Y2LaCaTe4 (P4/mmm), wavelength: 555, thickness: 200; PBEsol; smallest eigenvalue of the plasma frequency tensor: 4.70 eV; ratio of the two largest principal plasma energies (smaller/larger): 1; R at 555 nm: 16 %; plasmonic quality factor −ε1/ε2 at 555 nm: 0.00; CIELAB lightness: 47; a*: 0.00
Nb5C4N (I4/m), (310)-oriented surface; r2SCAN; work function φ: 3.5 eV
Pt6Cu3SiB3S14 (P2221); PBEsol; E_f: -0.4 eV atom⁻¹
Sr3MgGe2O8 (C2/c); r2SCAN; K0: 98 GPa
CrCoO3 (R-3); r2SCAN; magnetization M: 0.0 μB per atom
SnZrO4 (Cmmm); the study of doping limits (r2SCAN, against HSE06's band edges); E_pin(p-type) − E_VBM: 0.88 eV; n-type doping limit (E_CBM − EF): -0.54 eV
V2Ni11O16 (Cm); r2SCAN+U (remark: the magnetic order is undecided); max. atomic moment: 1.66 μB; magnetic polarization J: 0.33 T; energy gain of the FM state over the most stable alternative spin configuration: -70 meV per magnetic atom
Fe9O10 (P-1); r2SCAN+U; average volume per atom: 10 A^3/atom
V2SrBaO6 (P4/mmm); r2SCAN; max. atomic moment: 0.83 μB; magnetic polarization J: 0.20 T; modulus of the electron spin polarization P(EF): 100 %; energy gain of the FM state over the most stable alternative spin configuration: 8 meV per magnetic atom
SrCaZnP2 (Cmc21); HSE06; assured Fermi surface complexity factor for electrons from HSE06: 3.7; assured HSE06 electron DOS effective mass: 1.34 m_0; smallest vertical energy difference, up to 5 eV, between the electron band and the next band near the conduction band edge in HSE06: 1.09 eV; HSE06 mean effective mass m* of the heavier charge carrier: 0.56 m_0
Mg8AgLu2LiS12 (C2), temperature: 450; r2SCAN; lattice thermal conductivity along the c axis at 450 K (BTE, r2SCAN): 1.11 W/(m K)
RuVLiSi (F-43m); r2SCAN, at 300 K with vibrations; r2SCAN volume at 300 K including vibrational effects: 12.45 A^3/atom